SnS-type SnTe monolayer, +4% in-plane biaxial strain, relaxed starting from a polar phase by DFT-PBEsol (remark: not checked against measurements) → lattice constant along the armchair axis 4.652 Å, lattice constant along the zigzag axis 4.652 Å, thickness between its outer atomic planes 3.03 Å, polar displacement of the metals along the armchair axis 0.260 Å, in-plane 2D polarization 215 pC/m, effective charge of a metal atom over its polar displacement 5.6 e
an SnS-type monolayer of SnS, at +2% strain along the armchair axis with the other axis held, relaxed from a polar start by DFT-r2SCAN (remark: not checked against measurements) → lattice constant along the armchair axis 4.575 Å, lattice constant along the zigzag axis 3.946 Å, thickness between its outer atomic planes 2.92 Å, polar displacement of the metals along the armchair axis 0.561 Å, in-plane 2D polarization 404 pC/m, effective charge of a metal atom over its polar displacement 4.1 e
SnS-type GeSe monolayer, relaxed from a polar initial structure by r2SCAN+rVV10 (remark: not checked against measurements) → lattice constant along the armchair axis 4.616 Å, lattice constant along the zigzag axis 3.772 Å, thickness between its outer atomic planes 2.59 Å, polar displacement of the metals along the armchair axis 0.577 Å, in-plane 2D polarization 494 pC/m, effective charge of a metal atom over its polar displacement 4.7 e
SnS-type GeS monolayer, under +2% uniaxial strain along the zigzag direction, armchair lattice constant fixed, relaxed from a polar initial structure by r2SCAN+rVV10 (remark: not checked against measurements) → lattice constant along the armchair axis 4.596 Å, lattice constant along the zigzag axis 3.606 Å, thickness between its outer atomic planes 2.59 Å, polar displacement of the metals along the armchair axis 0.697 Å, in-plane 2D polarization 528 pC/m, effective charge of a metal atom over its polar displacement 3.9 e